First-principles data

rev-vdW-DF2 run on solid Mn(C12H28NP2S2)2 (C12H28NP2S2 has SMILES CC(C)P(=S)(N=P([S-])(C(C)C)C(C)C)C(C)C), molecular crystal, space group P-1, 2 formula units per primitive cell finished: average Mn–S bond length = 2.406 Å, min. intermol. C-C dist. = 3.19 Å, shortest intermolecular C···H distance = 2.67 Å, min. intermol. H-H dist. = 2.19 Å